First-principles data

| Formula | Symmetry | Functional | Result |
|---|---|---|---|
| ordered Hf1.5Ti0.5Zn | P4/mmm | r2SCAN meta-GGA | ħω_p 2.50 eV; Fermi-surface rms average of v_F 2.70 ×10⁵ m/s; electrical resistivity times electron MFP 22.7 ×10⁻¹⁶ Ω m²; minimum plasma frequency 1.70 eV; ω_p,max 2.81 eV; resistivity × MFP along the best axis 18.4 ×10⁻¹⁶ Ω m² |
| BaEuI4 | C2/c | r2SCAN+rVV10 shifted to the HSE06 gap | n(589 nm) at 63° from the a axis 1.88; index of refraction for b-polarized light (589 nm) 1.89; RI at 589 nm (25° from the c axis) 1.90 |